r²SCAN+rVV10 run on pristine NiSi(010) in the Pnma setting with b as the smallest lattice parameter, surface Ni atom (bonded to 4 Si, and to 2 C of the adsorbate; 0.2 Å above the adsorbate-free surface's top heavy atom) beside intact adsorbed benzene, surface concentration Γ = 0.89 nm⁻² (remark: the thin slab distorts; the surface is metastable, as it has a lower form) finished: min. Ni-Si bond distance = 2.25 angstrom, longest Ni–Si bond length = 2.36 angstrom, length of the shortest nickel–carbon bond to the adsorbate = 2.10 angstrom, longest Ni–C(ads) bond length = 2.21 angstrom
rev-vdW-DF2 run on hydroxyl-terminated α-Al₂O₃(0001) (15.3 μ-OH/nm²), band of the O-H stretch of OH bonded to two Al (the higher in wavenumber of 2 such; 2 modes per cell) at the reacting site before the step O-H* + SiH2Cl2 → O-SiH2Cl* + HCl, cell area 1.4 nm² (remark: not checked against measurements) finished: surface-normal component of the infrared intensity per cell = 20 km/mol
r²SCAN+rVV10 run on wurtzite Al₀.₆₇Sc₀.₃₃N(0001) film sandwiched between two Pt(111) electrodes under short-circuit boundary conditions, 8 cation planes thick, ordered alloy with zigzag chains of the rarer cation, fcc Pt strained to fit the film, abrupt single-domain model, with Si in place of all the outermost cations at its top interface, polarized toward the top interface, at the interface that the polarization points away from (remark: not checked against measurements; an electrode reconstructed) finished: distance along the interface normal from the film's last cations to the 1st electrode layer = 2.58 angstrom, buckling Δz of the first electrode plane = 0.41 angstrom, net Bader charge on the half of the electrode adjacent to the interface = 0.67 e/nm², mean QTAIM charge of the outermost N atoms in the film = -1.82 e, Δz_max of the film's N beyond its outermost cations = 0.51 angstrom
ωB97X-D3(BJ) run on gaseous TaMe5, name: pentamethyltantalum finished: shortest centre–ligand Ta–C bond distance = 2.143 angstrom, longest Ta–C distance from the central atom to a ligand = 2.175 angstrom, smallest carbon–tantalum–carbon angle = 82 deg, maximum C–Ta–C valence angle = 136 deg